DFT results

PET-OMAD-S+D3(BJ) (machine-learned potential) gives tellurium disulfide in #5 (biaxially strained by +1.2% in the (100) plane) (remark: doubtful: it relaxed to a cell whose proportions differ from the given one's by over 8%) a volume of 22.4 A^3/atom. PBEsol gives TaNbPt₃ in #63 a volume of 15.7 A^3/atom. r²SCANh predicts that FrInTe2 in P63/mmc has a volume of 38.4 A^3/atom. HSE06 gives Zr₆ScGa₂P₃ in #12 a volume of 20.3 A^3/atom. PBEsol gives ordered MgSnP₁.₅As₀.₅ in #5 a volume of 25.5 A^3/atom. rev-vdW-DF2 predicts that TiNiGe in #62 (biaxially strained by +1.5% in the (001) plane) has a volume of 14.3 A^3/atom. PET-MAD-S 1.6 (machine-learned potential) predicts that Pb4SSe2Te in P4mm has a volume of 30.7 A^3/atom. HSE06 gives MgPtCuTl in F-43m a volume of 17.0 A^3/atom.